Simulation summary

monoclinic Mg6SeSTe4 [Cm, No. 8] / LAK / hole mass (harmonic mean over directions) 0.740 m_e
triclinic MgZn3Ge2Si2O12 [P1, No. 1] / vdW-DF-C09 (remark: doubtful) / hole mass (harmonic mean over directions) 2.857 m_e
Bi5SbS2Te7 [Cm] / rVV10 / hole mass (harmonic mean over directions) 0.262 m_e
orthorhombic Zn3SSeTe [Imm2, No. 44] / r²SCAN / hole mass (harmonic mean over directions) 0.293 m_e